Calculations on (Sr, Sn)-codoped w-AlN with Sr on 12.5% and Sn on 12.5% of cation sites (zero pressure, one Al36Sr6Sn6N48 SQS, single-domain state) with r2SCAN+rVV10 (remark: not checked against measurements) yield an elastic stiffness C11 of 290 GPa, an elastic stiffness C12 of 122 GPa, an elastic stiffness C13 of 99 GPa, an elastic stiffness C33 of 290 GPa and an elastic stiffness C44 of 82 GPa.
Calculations on an isolated pair of neutral S and Te atoms (lowest electronic state found, classical scattering by the repulsive part of the potential, by centre-of-mass energy) with scalar-relativistic PBE0 (remark: not checked against measurements; the basis may hold a barely bound electron too tightly) yield a diffusion cross section at 3000 eV of 0.644 Å².
With r2SCAN+rVV10, we obtain for fluorinated m-HfO2(-111) (18.3 F/nm²) with adsorbed H2 (non-dissociative adsorption, θ = 0.76 nm⁻²) (remark: not checked against measurements; the surface is metastable, as it has a lower form) an adsorption energy, negative when adsorption is favourable of -0.10 eV.
Calculations on the reactant complex of the gas-phase oxygen transfer RhCl(CO)2 + N2O → RhOCl(CO)2 + N2 (S = 0) with ωB97X-D3(BJ) yield a r(N–O) of the scissile bond of 1.17 angstrom, a Mayer bond order of the N–O bond broken in the reaction of 1.88, a d(Rh–O) for the bond formed by the reaction of 4.35 angstrom and a Rh-O MBO (bond formed on reaction) of 0.00.
Calculations on the dissociation of adsorbed AlFI into adsorbed AlI and F on the Al/Rh-terminated RhAl(110) surface with harmonic transition-state theory on r2SCAN+rVV10//rev-vdW-DF2 (remark: the same calculation in rev-vdW-DF2 missed its lab check on barriers) yield a log10(k_rev/s⁻¹) at 300 °C, per site at unit coverages of 9.8.
With transition-state theory on HSE06-D3(BJ)//r2SCAN+rVV10, we obtain for the reaction [C5H7O2]* + Hf(NMe2)4 → NMe2* + [C5H7O2]Hf(NMe2)3* (Hf(NMe2)4 = tetrakis(dimethylamido)hafnium) at a full inhibitor layer of acetylacetone (enol) (bound by Hacac + OH* → C5H7O2* + H2O; 3.1 per nm²), less one molecule per cell, on non-crystalline Ta2O5 with 4.7 surface OH groups per square nanometer (supercell area 1.27 nm², p_gas = 10 Pa) (remark: not checked against measurements; from a constrained structure, not a true saddle; one patch of a glass that a learned potential made; other bonds change too; the product can fall back, so it assumes a further step that takes 1 s; the slab has a lower form; with estimated vibrations) a log10 of the net rate per site in s⁻¹ at 150 °C, ignoring competing reactions of 0.7, a log10 of the net rate per site in s⁻¹ at 250 °C, ignoring competing reactions of -2.9 and a log10 of the net rate per site in s⁻¹ at 350 °C, ignoring competing reactions of -5.6.
With ωB97X-D3(BJ), we obtain for gaseous AsF4⁻ (singlet, anion of: arsenic tetrafluoride) a net atomic charge of arsenic in the Hirshfeld scheme of 0.29 e, a lowest Hirshfeld (stockholder) charge at any one fluorine centre of -0.38 e and a most positive F net atomic charge by Hirshfeld partitioning of -0.26 e.
With rev-vdW-DF2, we obtain for SiH3CH3/t-MoSi2(112) (Si-terminated) a ZPE change on adsorption of 0.01 eV, a net Bader charge of the adsorbate of -0.03 e, an adsorption-induced work function change at a coverage of one adsorbate per 1.24 nm² of -0.08 eV and a highest harmonic vibrational frequency of the adsorbate of 3021 cm⁻¹.